DFT results

DFT (PBE) gives WB [Pnma, no. 62] a density of 15.35 g/cm³, an energy above competing phases of 28 meV/atom, a cohesive energy of 7.67 eV/atom and a states at Fermi level of 0.44 per eV per atom. When WB (tetragonal, I41/amd) is measured, the density is 16 g/cm³ (X-ray density) and the cohesive energy is 7.73 eV per atom (atomization energy from thermochemical data at 298 K).